* ZrNb<sub>2</sub>CrC<sub>4</sub> (space group R3m): MACE-MPA-0 (machine-learned potential) Hill-averaged shear modulus G<sub>H</sub> 154.7 GPa, Hill-averaged Young's modulus 392.5 GPa, stiffness matrix element C11 468.9 GPa, stiffness matrix element C12 171.6 GPa, stiffness matrix element C13 196.4 GPa, stiffness matrix element C33 479.5 GPa
* Hf<sub>2</sub>AuNiCu<sub>2</sub>In<sub>2</sub> (space group P-4m2): SevenNet-l3i5 (machine-learned potential) Hill-averaged shear modulus G<sub>H</sub> 26.16 GPa, Hill-averaged Young's modulus 73.10 GPa, stiffness matrix element C11 158.9 GPa, stiffness matrix element C12 85.38 GPa, stiffness matrix element C13 110.0 GPa, stiffness matrix element C33 135.8 GPa